First-principles data

Q: What does rev-vdW-DF2 give for the reaction P(CH3)2* → PCH3* + CH3* on Cu(111)?
A: The stretched C-P bond length in the TS geometry (bond breaking) is 2.53 Å, the magnitude of the imaginary vibrational wavenumber at the saddle point, slab kept rigid is 201 cm^-1, the net charge on the adsorbate at the saddle point (Bader partitioning) is -0.19 e and the ZPE correction to the forward barrier is -0.05 eV.